DFT results

compound	theory	remark	result
Ge–Te–Se glass (5 at.% Ge, 21 at.% Te and 74 at.% Se)	r2SCAN+rVV10	a learned potential made the glass	ρ 4.612 g/cm3; Young's modulus (Y) 14.1 GPa; average CN 2.15; avg. bond length 2.470 Å; formation energy 0.0592 eV/atom
glassy Co–Ga–B (83 at.% Co, 5 at.% Ga and 12 at.% B)	r²SCAN	a learned potential made the glass	ρ 8.562 g/cm3; average CN 12.2; avg. bond length 2.450 Å; formation energy 0.0572 eV/atom
amorphous Zn59Sn41 oxide	r2SCAN+rVV10	a learned potential made the glass	ρ 6.145 g/cm3; Young's modulus (Y) 110 GPa; ⟨CN_cation⟩ 4.97; avg. bond length 2.027 Å; formation energy -1.67 eV/atom
amorphous Si49B21Na15Ti15 oxide	r2SCAN+rVV10	a learned potential made the glass	ρ 2.477 g/cm3; Young's modulus (Y) 57.9 GPa; ⟨CN_cation⟩ 4.27; avg. bond length 1.803 Å; formation energy -2.87 eV/atom
ZnSiSnOx glass (Zn:Si:Sn = 54:30:16)	r2SCAN+rVV10	a learned potential made the glass	ρ 4.664 g/cm3; Young's modulus (Y) 90.3 GPa; ⟨CN_cation⟩ 4.45; avg. bond length 1.908 Å; formation energy -2.10 eV/atom
Si-La-Al-O-N glass (cation ratio Si:La:Al = 81:14:5, N/(N+O) = 0.56)	r2SCAN+rVV10	a learned potential made the glass	ρ 3.502 g/cm3; Young's modulus (Y) 148 GPa; ⟨CN_cation⟩ 4.43; avg. bond length 1.905 Å; formation energy -1.97 eV/atom
HfAlTiZrOx glass (Hf:Al:Ti:Zr = 57:31:6:6)	r2SCAN+rVV10	a learned potential made the glass	ρ 7.282 g/cm3; Young's modulus (Y) 146 GPa; ⟨CN_cation⟩ 5.81; avg. bond length 2.030 Å; formation energy -3.55 eV/atom
Ge–Se–S glass (27 at.% Ge, 66 at.% Se and 7 at.% S)	r2SCAN+rVV10	a learned potential made the glass	ρ 4.055 g/cm3; Young's modulus (Y) 14.3 GPa; average CN 2.55; avg. bond length 2.360 Å; formation energy -0.172 eV/atom
amorphous As21Ge21S58	r2SCAN+rVV10	a learned potential made the glass	ρ 3.058 g/cm3; Young's modulus (Y) 18.4 GPa; average CN 2.62; avg. bond length 2.276 Å; formation energy -0.195 eV/atom
zirconium titanium oxide glass (Zr₀.₉Ti₀.₁O₂)	r2SCAN+rVV10	a learned potential made the glass	ρ 5.432 g/cm3; Young's modulus (Y) 146 GPa; ⟨CN_cation⟩ 6.58; avg. bond length 2.124 Å; formation energy -3.63 eV/atom
Ge–Te–Se glass (14 at.% Ge, 78 at.% Te and 8 at.% Se)	r2SCAN+rVV10	a learned potential made the glass	ρ 5.389 g/cm3; Young's modulus (Y) 18.4 GPa; average CN 2.41; avg. bond length 2.706 Å; formation energy 0.0634 eV/atom
TaLaOx glass (Ta:La = 56:44)	r2SCAN+rVV10	a learned potential made the glass	ρ 7.263 g/cm3; Young's modulus (Y) 81.4 GPa; ⟨CN_cation⟩ 6.52; avg. bond length 2.244 Å; formation energy -3.40 eV/atom
CuN glass (atomic ratio Cu:N = 60:40)	r²SCAN	a learned potential made the glass	ρ 5.719 g/cm3; average CN 7.64; avg. bond length 2.392 Å; formation energy 0.651 eV/atom
amorphous In56Sn30W14 oxide	r2SCAN+rVV10	a learned potential made the glass	ρ 6.696 g/cm3; Young's modulus (Y) 97.7 GPa; ⟨CN_cation⟩ 5.58; avg. bond length 2.084 Å; formation energy -1.86 eV/atom
glassy Fe–Co–Zr–Mo (40 at.% Fe, 35 at.% Co, 16 at.% Zr and 9 at.% Mo)	r²SCAN	a learned potential made the glass	ρ 8.102 g/cm3; average CN 12.5; avg. bond length 2.690 Å; formation energy 0.0683 eV/atom
glassy Co–Hf (86 at.% Co and 14 at.% Hf)	r²SCAN	a learned potential made the glass	ρ 10.27 g/cm3; average CN 12.6; avg. bond length 2.596 Å; formation energy -0.0258 eV/atom